First-principles data

CsAuF6(11-20) (R-3), 4.0 Å thick film
functional: PBEsol
calculated bandgap: 2.38 eV

Pb5SSe2Te2(100) (I4mm), 9.3 Å thick film
functional: HSE06
calculated bandgap: 1.19 eV

Y4Ag (I4/mmm)
functional: OFR2
calculated bandgap: 0.00 eV

LaZn2In(001) (Pmma), 15.3 Å thick film
functional: HSE06
calculated bandgap: 0.00 eV

NaCN4H3O (Pmma), ultrathin sheet, 2-layer
functional: MS1
calculated bandgap: 5.12 eV

IrRhCoCu(11-20) (P3m1), 5.3 Å thick film
functional: optB88-vdW
calculated bandgap: 0.00 eV

KH (Fm-3m)
functional: HSE06@PBE
calculated bandgap: 4.51 eV

Na3Ba3Sb2Bi (P-62m)
functional: HSE12s
calculated bandgap: 1.21 eV

NiAu2, (001) surface slab, ~13 Å thick, outermost Au replaced by Ag
functional: LDA
calculated bandgap: 0.00 eV

CaRuO3, (001) surface slab, ~8 Å thick, outermost O replaced by Se
functional: LDA
calculated bandgap: 0.00 eV

Si3GeC4 (Cm)
functional: PBEsol
calculated bandgap: 1.94 eV

Ag3TeS3 (P21/m), (001) surface, 8.1 Å film
functional: MS-B86bl
calculated bandgap: 0.00 eV

fergusonite TbNbO4(010), 5.5 Å thick film
functional: PBEsol
calculated bandgap: 0.00 eV

CsRbLa2O4(11-20) (P-6m2), 9.3 Å thick film
functional: LDA
calculated bandgap: 1.53 eV

LaSeS (Cm)
functional: sX-LDA
calculated bandgap: 1.83 eV

CdHg4Se3Te2 (Imm2), (100) surface, 8.9 Å film
functional: HSEsol
calculated bandgap: 1.22 eV